Calculated properties

At the r2SCAN level, Sb1 Sc2 Se1 (space group Pmmn, no. 59) shows a formation enthalpy of -1.46 eV per atom.
At the r2SCAN level, Mg1 O12 P3 Ti2 (space group R3̄c, no. 167) shows a formation enthalpy of -2.81 eV per atom.
Measurements on SnS (Pnma) find a formation enthalpy of -100 kJ/mol (298 K). At the r²SCAN+rVV10 level, tin sulfide (SnS) (space group P4/nmm, no. 129) shows a formation enthalpy of -0.46 eV per atom.
According to r2SCAN, strontium tungsten oxide (Sr₃W₂O₉) (space group C2/c, no. 15) has a formation enthalpy of -2.92 eV per atom.
According to r²SCAN+U, a random alloy of V0.875Ti0.125O2 (space group Pmma) (remark: The cell didn't keep the structure that is given, since the atoms of one kind of site moved 0.17 Å together, so its values are those of a distorted form) has a formation enthalpy of -2.56 eV per atom.
At the r²SCAN+rVV10 level, Nb3SICl6 (space group P3m1) shows a formation enthalpy of -1.52 eV per atom.
According to r²SCAN+U, a randomly mixed alloy of Ni₂Si₀.₆₂₅Ge₀.₃₇₅O₄ (space group Fd3̄m, no. 227) has a formation enthalpy of -1.87 eV per atom.
At the r²SCAN+rVV10 level, a randomly mixed alloy of ZnSnₓGe₁₋ₓAs₂ (x = 0.75) (space group I4̄2d, no. 122) shows a formation enthalpy of -0.23 eV per atom.